Calculations on SrTa₂Pt₂ (I4/mmm, no. 139) with HSE06 yield an electronic density of states near the Fermi level (within about 0.2 eV) of 0.396 states/eV per atom.

Calculations on Mo₂Ag₂Cu (I4mm, no. 107) with r2SCAN+SOC yield a cell volume per atom of 15.2 A^3/atom.